First-principles data

* amorphous HfO2 surface bearing 6.7 OH groups per nm², reaction C7H18NO3Si* + H* → C7H19NO3Si at a full inhibitor layer of (3-aminopropyl)triethoxysilane (bound by APTES + H* → SiC7H18NO2* + C2H6O; 1.7 per nm²), simulation cell cross-section 1.19 nm²: transition-state theory on rev-vdW-DF2//r2SCAN+rVV10 (remark: r2SCAN+rVV10 missed its lab check on layers' densities and losses; one patch of a glass that a learned potential made; the reference surface relaxed to a lower form) Arrhenius activation energy E_a,f of the forward step, T = 250 °C 1.08 eV, lg(k_forward/s⁻¹) at 250 °C 2.8, base-10 logarithm of the reverse rate coefficient in s⁻¹ at 250 °C 12.5, Arrhenius activation energy of the gaseous product's desorption step, 250 °C 2.40 eV, log10(k_des/s⁻¹) of the gaseous product at 250 °C -0.7
* Cu(111) (clean surface), reaction C2H5S* → C2H5* + S* at a full inhibitor layer of diethyl disulfide (bound by Et2S2 → 2 C2H5S*; 2.7 per nm²), simulation cell cross-section 1.48 nm²: transition-state theory on r2SCAN+rVV10 (remark: this method missed its lab check on layers' densities and losses; with estimated vibrations) Arrhenius activation energy E_a,f of the forward step, T = 250 °C 1.13 eV, log10 A_fwd (pre-exponential in s⁻¹, T = 250 °C) 13.1, lg(k_forward/s⁻¹) at 250 °C 2.2, log10(r_fwd / s⁻¹) per site at 250 °C, reverse reaction neglected 2.2